Simulation summary

Compound & Functional & Remark & Result \\
\hline
N_O in low-density a-InGaZnO$_4$ (4.75 g/cm³) & HISS & a learned potential made the glass; not checked against measurements, and a related check on crystals missed; the sites that gave a value needn't be typical & width (standard deviation) of the distribution over sites of V_O filling energies (from half a molecule of N$_2$, charge going from +2 to -1, E$_F$ = E$_{CBM}$) 0.62 eV \\
N on O's site in amorphous In-Ga-Zn oxide (In:Ga:Zn = 5:1:6) & HSE06 & a learned potential made the glass; not checked against measurements, and a related check on crystals missed & width (standard deviation) of the distribution over sites of V_O filling energies (from half a molecule of N$_2$, charge going from 0 to -1, E$_F$ = E$_{CBM}$) 0.35 eV; width (standard deviation) of the distribution over sites of V_O filling energies (from half a molecule of N$_2$, charge going from +2 to -1, E$_F$ = E$_{CBM}$) 0.59 eV \\
Cl-doped amorphous In-Zn-O (one Cl_O, In:Zn = 5:1) & HISS & a learned potential made the glass; not checked against measurements; the sites that gave a value needn't be typical & width (standard deviation) of the distribution over sites of V_O filling energies (from half a molecule of Cl$_2$, charge going from +2 to +1, E$_F$ = E$_{CBM}$) 0.53 eV; width (standard deviation) of the distribution over sites of V_O filling energies (from half a molecule of Cl$_2$, charge going from 0 to +1, E$_F$ = E$_{CBM}$) 0.89 eV \\
F-doped amorphous In-Ga-O (one F_O, In:Ga = 1:1) & HSE06 (relaxed in HSE06) & a learned potential made the glass; not checked against measurements; the sites that gave a value needn't be typical & width (standard deviation) of the distribution over sites of V_O filling energies (from half a molecule of F$_2$, charge going from 0 to +1, E$_F$ = E$_{CBM}$) 0.45 eV; width (standard deviation) of the distribution over sites of V_O filling energies (from half a molecule of F$_2$, charge going from +2 to +1, E$_F$ = E$_{CBM}$) 0.61 eV \\